Simulation summary

| Crystal | Case | Method | Remark | s-projected atomic spin population (PAW sphere) [electrons] | p spin population ρ_p inside the atom's PAW sphere [electrons] | d-orbital spin population in the atom's PAW sphere [electrons] |
|---|---|---|---|---|---|---|
| low-density amorphous structure of InGaZnO4 at 4.75 grams per cubic centimetre | In atom (neighbours O at 2.05, 2.11, 2.19, 2.23 and 2.34 Å; H at 2.13 Å; nearest metal Zn at 3.01 Å; 2.13 Å from the defect) at an O vacancy holding one H (charge 0; as H on metal; the missing O was bonded to 2 In and 1 Zn; nearest metals In at 2.1 Å, Zn at 2.2 Å, In at 2.4 Å, Ga at 3.1 Å and Ga at 3.8 Å) | HSE06 on r2SCAN geometries | a learned potential made the glass; it may ionize in a larger cell; this form is never the stable one in HSE06 | 0.006 | 0.006 | 0.002 |